Crystal  Symmetry  System  Functional  Remark  Result
reaction of adsorbed NH₂ with adsorbed O to give adsorbed NH and adsorbed OH on Ni-terminated δ-Ni₂Si(100), indexed with b < a < c  -  -  RPBE//rev-vdW-DF2  a lower minimum lies just before the saddle  activation energy Ea (reference: reactants adsorbed separately) 0.89 eV
otherwise adsorbate-free Si(001)-(2×1)  -  reaction PH* → P* + H* (decomposition of an adsorbed fragment; the group's H moves to a surface Si atom that is bonded to its site) bridging neighbouring atoms of two dimers in one row (Si and Si), 2.36 nm² supercell  r2SCAN+rVV10  not checked against measurements; a state with two lone dangling bonds may have a lower, spin-polarized form; other bonds change too; the path was followed in a higher electronic state; the surface rearranged as it relaxed  net energy change on reaction, ΔE -1.09 eV
the gas-phase dissociation AlCl(OH2) → AlCl + H2O  -  -  CCSD(T)//ωB97X-D3(BJ)  not checked against measurements  bond dissociation energy at 0 K 0.27 eV
outward diffusion of O at the Ru/Si-terminated CsCl-type RuSi(110) surface  -  1.4 O atoms/nm², from its most stable site 2.15 to 4.3 Å deep to that up to 2.15 Å deep  r2SCAN+rVV10 + harmonic transition-state theory on rescaled rev-vdW-DF2 geometries and vibrations  not checked against measurements  decadic logarithm of the 200 °C rate coefficient in s⁻¹ 8.5; decadic logarithm of the 300 °C rate coefficient in s⁻¹ 9.3; decadic logarithm of the 400 °C rate coefficient in s⁻¹ 9.9
zinc-blende BP  F-43m, cubic  chromium at the boron position (CrB), q = +1, 2 unpaired spins, without phonon-carrier scattering  PBEsol (partly with r2SCAN force constants) + T-matrix and Boltzmann transport  the same calculation in r2SCAN missed its lab check on dopants that give free carriers; leaves out scattering by the defect's spin or reorientation; from a small supercell, whose images affect the defect strongly  critical defect concentration for a 10% drop in κL at room temperature 1.2e+18 per cm³; critical defect concentration for a 50% drop in κL at room temperature 2.6e+19 per cm³
the gas-phase dissociative electron attachment e⁻ + TeCl(NMe2) → TeCl + NMe2⁻  -  -  PBE0-D3(BJ)//ωB97X-D3(BJ)  not checked against measurements  thermochemical onset at 0 K 1.50 eV
B2 ScRu  -  crystal structure from r2SCAN  PBEsol + Boltzmann transport with a constant mean free path  the same calculation in r2SCAN missed its lab check  normal Hall coefficient at 295 K (low field, negative for n-type conduction) 0.929 ×10⁻¹⁰ m³/C
reaction Al(CH3CH(CH3)O)(CH3)2* → Al(CH3CH(CH3)O)(CH3)* + CH3* on Al-terminated γ-TiAl(110)  -  -  harmonic transition-state theory on r2SCAN+rVV10//rev-vdW-DF2  the same calculation in rev-vdW-DF2 missed its lab check on barriers; the slab's lower magnetic state isn't used  log10 kf(200 °C) in s⁻¹ 12.3; log10 kf(300 °C) in s⁻¹ 12.4; log10 kf(400 °C) in s⁻¹ 12.4; lg(k_rev/s⁻¹) at 300 °C, site-normalised, unit coverages 12.0; log10 of the reactive uptake coefficient per gas-surface collision at T = 300 °C 0.0
otherwise H-covered Ge(001)-2×1, with its top layer of Si  -  band of the Si-H stretch of SiH2 bonded to two Ge (the lower in wavenumber of 2 such; one mode per cell) at the reacting site before the step Cl* + H* → HCl(g) (with both atoms from the first of two neighbouring top atoms that aren't dimerised (SiH-Cl and SiH-H); each site atom also has an outer H), 2.6 nm² surface cell  rev-vdW-DF2  not checked against measurements  IR intensity per cell from the dynamic dipole normal to the surface 4.1 km/mol
amorphous SiO₂ with 4.1 OH per 100 Å² of surface  -  reaction O-H* + MoCl5 → O-MoCl4* + HCl at a full inhibitor layer of bis(dimethylamino)dimethylsilane (bound by SiMe2(NMe2)2 + H* → SiC4H12N* + C2H7N; 2.1 per nm²), less one molecule per cell,, surface cell area 1.45 nm²  rev-vdW-DF2//r2SCAN+rVV10  not checked against measurements; one patch of a glass that a learned potential made; the reference layer relaxed to a lower form; the slab has a lower form  ΔE‡ relative to the separated reactants 0.23 eV; surface reaction barrier starting from the adsorbed state 0.91 eV; change in transition-state energy due to the inhibitor (inhibited − uninhibited, most favorable site on each) 0.54 eV; energy of the adsorbed products relative to the separated reactants -0.27 eV; reaction energy from the separated reactants to the separated products 0.03 eV
Ba–Ba pair (neutral atoms, isolated)  -  most stable electronic state found within the spin-unrestricted approach  scalar-relativistic r2SCAN  spin-contaminated, so the true ground state's may differ  Nα − Nβ at R = 0.35 Å 0.00; Nα − Nβ at R = 0.7 Å 0.00; Nα − Nβ at R = 1.6 Å 0.00; Nα − Nβ at R = 1.8 Å 2; Nα − Nβ at R = 3 Å 2; Nα − Nβ at R = 3.25 Å 2
wurtzite Al0.75Sc0.25N with Ga on 8.33% of the cation sites  -  (0001) film at -1% biaxial strain, one quasi-random Al32Sc12Ga4N48 cell, uniform polarization reversal through the layered hexagonal structure  DFT (LDA)  not checked against measurements  polarization reversal barrier 342.1 meV per formula unit; energy of the switched state relative to the initial state, with the dopant sites unchanged 4.8 meV per formula unit
gas-phase dissociative ionization e⁻ + SiMeCl3 → SiMeCl2⁺ + Cl + 2 e⁻  -  -  r2SCAN-D4//ωB97X-D3(BJ)  not checked against measurements  thermochemical onset at 0 K 12.04 eV
zinc-blende Si₀.₅Ge₀.₅  -  palladium at the silicon position (PdSi), atomically ordered alloy, net magnetization 1 μB/cell (q = +1), 0 μB/cell (q = 0)  DFT-HSE06  the same atoms are lower as another defect; the spin is unsure; such values missed their lab check  0 K emission peak width (FWHM) for capture of a CBM electron by the +1 charge state 0.10 eV
amorphous gallium zinc oxide with an atomic Ga:Zn ratio of 5:1  -  O vacancy (charge +1; the missing O was bonded to 3 Ga; nearest metals Ga at 1.6 Å, Ga at 2.3 Å, Ga at 2.5 Å, Ga at 2.9 Å and Ga at 3.3 Å)  DFT-r2SCAN  not checked against measurements; a learned potential made the glass; it may ionize in a larger cell; this form is never the stable one in HSE06  root-mean-square width of the entire electron spin resonance spectrum arising from indium, gallium and hydrogen hyperfine interactions 116.9 mT; standard deviation of the full EPR spectrum due to In, Ga and H hyperfine splittings excluding the largest-contributing nucleus 8.8 mT; spin delocalization (participation ratio, fraction of the ~170-atom cell) 0.027
wurtzite AlN with 33.3% Sc on the cation sublattice  -  ε = +2% (biaxial), (0001) film, Al₃₂Sc₁₆N₄₈ SQS supercell, collective wurtzite-to-wurtzite inversion via the layered-hexagonal geometry  r2SCAN+rVV10  -  cell volume per cation at the saddle point 21.07 Å3; c/a ratio at the saddle point 1.321; theoretical bandgap energy (at the transition state) 1.74 eV
the gas-phase reaction Al(triaz)3 → Al(triaz)2 + triaz  -  triaz: 1,3-diisopropyltriazenido  a collision-limit estimate on ωB97M(2)//PBE0-D3(BJ)  not checked against measurements  upper limit of log10 k∞ (k∞ in s⁻¹) at 200 °C -27.0; upper limit of log10 k∞ (k∞ in s⁻¹) at 300 °C -18.2; upper limit of log10 k∞ (k∞ in s⁻¹) at 400 °C -12.1
one Li atom on free-standing monolayer h-BN with a single B vacancy, at 6% biaxial tension  -  -  r2SCAN+rVV10  not checked against measurements; leaving the opening costs more  activation energy for penetration of the sheet from the site where it lands 0.58 eV
gas-phase dissociative electron capture by [ZnCl₂(py)] producing Cl⁻ and neutral [ZnCl(py)]  -  py: pyridine  PBE0-D3(BJ)//ωB97X-D3(BJ)  not checked against measurements  thermochemical onset at 0 K 1.18 eV
aqueous Ge(OH)₂F-OSiH₃ + H₃PO₄ reaction (Ge–O cleavage, SiGe oxide cluster model)  -  microsolvated by 3 extra waters, 1 mol/L etchant, associative route, not the most favorable path found  ωB97M-V/C-PCM//B3LYP-D4  this method missed its lab check  effective activation Gibbs energy at 25 °C (maximum rise above the lowest preceding minimum, reactants included) 55.4 kJ mol⁻¹
gas-phase ion-pair formation e⁻ + GeH2Me → GeH2⁺ (as loosely held pieces) + CH3⁻ + e⁻  -  -  r2SCAN-D4//ωB97X-D3(BJ)  not checked against measurements  thermochemical onset at 0 K 11.22 eV
SiO₂ on 4H-SiC(0001) and (000-1) (model 2)  -  Si atom (bonded to 4 C at 1.83 to 2.01 Å; 0.8 Å into the 4H-SiC from the interface at the Si face (0001) of 4H-SiC) in a stack  PBEsol ΔSCF on HSE06 geometries  atoms' shifts narrowly missed their lab check; one small model of the interface; the frozen core made Si's shifts 12% too large in test molecules  Si 2p CLS vs. mean BE inside 4H-SiC 0.00 eV; initial-state component of the Si 2p BE shift (vs. mean BE inside the 4H-SiC) -0.02 eV; core-hole screening contribution to the Si 2p shift with respect to the average line in the interior of the 4H-SiC 0.02 eV
gaseous YCl3(PH3)⁻  -  doublet, anion of: trichloro(phosphine)yttrium  ωB97X-D3(BJ)  -  distance from the Y centre to the nearest ligand Cl atom 2.525 Å; largest Y–Cl separation between centre and ligand 2.535 Å; d(Y–P) 2.830 Å; Cl-Y-Cl bond angle (min.) 110 degrees; largest Cl–Y–Cl bond angle 118 degrees; smallest Cl–Y–P valence angle 81 degrees
fourth transition state in the aqueous cleavage of the Si-O bond of Si(OSiH3)2(NH2)-OSiH3 (a cluster model of silicon oxynitride) by HF  -  3 further explicit waters, etchant at 1 mol/L, associative path; at this point: Si-O breaks  ωB97M-V/SMD//B3LYP-D4  the vibrations don't confirm a saddle  Wiberg bond index of the Si–O bond to the leaving group 0.07; net atomic charge of the silicon centre from intrinsic atomic orbitals 1.89 e; leaving-oxygen IAO charge -0.91 e
the aqueous cleavage of the Si-N bond of Si(NH2)2(OH)-NHSiH3 (a cluster model of silicon nitride) by HO2⁻ (keeping its O-O bond)  -  3 further explicit waters, etchant at 1 mol/L, associative path  LC-ωPBE-D3(BJ)/SMD//B3LYP-D4  this method missed its lab check  free energy of the pre-reaction complex with respect to the isolated reactants at 25 °C 0.0 kJ mol⁻¹; ΔG of TS1 for Si-O bond formation at 25 °C with respect to the separate reactants 46.5 kJ mol⁻¹; G_rel of the 1st intermediate (adduct, T = 25 °C, referenced to separated reactants) -1.4 kJ mol⁻¹; ΔG of the second intermediate vs. separated reactants (adduct, 25 °C) 30.0 kJ mol⁻¹; free energy at 25 °C of the third activated complex (cleavage of the Si-N bond) with the separated reactants taken as zero 48.2 kJ mol⁻¹; free energy of the product complex with respect to the isolated reactants at 25 °C -4.9 kJ mol⁻¹
wurtzite AlN in which Zn replaces 8.33% of the cations and O replaces 8.33% of the anions  -  zero stress, one Al₄₄Zn₄N₄₄O₄ SQS supercell, coherent switching path through the planar layered-hexagonal structure  DFT-PBEsol  not checked against measurements  polarization reversal barrier 195.8 meV per formula unit; energy of the switched state relative to the initial state, with the dopant sites unchanged 7.2 meV per formula unit
amorphous indium gallium oxide with an atomic In:Ga ratio of 2:1  -  In atom (bonded to 5 O and 1 H; to 6 O without the defect; 2.02 Å from the defect) at an O vacancy holding one H (charge -1; as H on metal; the missing O was bonded to 2 In and 1 Ga; nearest metals In at 1.8 Å, In at 2.2 Å, Ga at 2.9 Å, Ga at 3.2 Å and Ga at 3.2 Å)  DFT-r2SCAN  not checked against measurements; a learned potential made the glass; it may ionize in a larger cell; metals trap two of the electrons, and in HSE06 such forms are almost never as stable as charge +1; without the cell's charged background, about 0.2 eV higher per unit of positive charge; with the core hole its sign may differ  In 1s BE shift (initial state only) vs. mean In BE of the defect-free film -0.16 eV; In 1s binding energy shift without final-state effects, relative to the same atom in the absence of the defect 0.47 eV
transfer of one oxygen atom from HCOOH* to the surface, leaving CHOH*, on Ru(0001) initially covered with 1.3 EtCp groups/nm²  -  supercell area of 1.59 nm²  rev-vdW-DF2  this method missed its lab check on clean surfaces' barriers; the clean surface's cell may differ in width  TS energy shift, covered minus clean surface, gas-referenced 0.08 eV
H-free a-SiO_xC_y with 9 at.% C (cell composition Si₄₂C₁₀O₆₄)  -  one CO2 molecule, site of lowest insertion energy in one supercell, nearest atom of the unperturbed glass 2.9 Å from its center, tightest contact C–O 2.90 Å  r2SCAN on r2SCAN+rVV10 geometries  not checked against measurements; the glass is a bond-switching model; for the intact gas, which may also react with the glass  E(host + dissolved gas) − E(host) − E(free gas) -0.25 eV
Ta₂N  P-3m1, trigonal  random substitution of tantalum by tungsten, 5% of Ta sites, equivalent to 3.0 per 100 total lattice sites, no thermal vibrations, isotropic average  PBEsol + Kubo-Greenwood  not checked against measurements; the extrapolation to zero broadening is over 20% unsure  residual resistivity ρ0 8.2 μΩ-cm; ratio of residual resistivity ρ0 to defect content 2.7 μΩ cm per % of sites
the reaction MoH2(cyclo[CCHCHCHCH])(Cp)* → MoH2(Cp)* + cyclo[CCHCHCHCH]* on Mo(111)  -  -  r2SCAN+rVV10//rev-vdW-DF2  the same calculation in rev-vdW-DF2 missed its lab check  transition-state energy relative to the adsorbed reactant 0.58 eV
gas-phase reaction HfCp2Me2 + H2O → HfCpMe2(OH) + CpH  -  -  transition-state theory on r2SCAN-D4//PBE0-D3(BJ)  not checked against measurements; the barrier from the reactants' complex may be much higher  lg(k′/s⁻¹) at 200 °C and 100 Pa coreactant partial pressure, pseudo-first-order -5.0; lg(k′/s⁻¹) at 300 °C and 100 Pa coreactant partial pressure, pseudo-first-order -3.6; lg(k′/s⁻¹) at 400 °C and 100 Pa coreactant partial pressure, pseudo-first-order -2.6